With rev-vdW-DF2, we obtain for ZrCl4 adsorbed on bare Co(0001) (coverage 1.19 per nm², intact) a shortest Zr(adsorbate)-Co(surface) bond length of 2.26 Å.